Calculated properties

- gaseous MoF5(hmds), name: (bis(trimethylsilyl)amido)pentafluoromolybdenum: ωB97M-V//ωB97X-D3(BJ) (remark: not checked against measurements; far from the other functionals) E(neutral) − E(anion) at the anion's equilibrium geometry 4.34 eV